Calculated properties

Task: estimate the PBEsol (partly with r2SCAN force constants) + T-matrix result for a Br substitutional on C (BrC) in 3C-SiC (#216) (charge +3) (remark: not checked against measurements; the defect's scattering is probably a little low; a weak resonance can come from the cell's size; from a small supercell, whose images affect the defect strongly).
Answer: phonon-scattering resonance frequency f_res 4.6 THz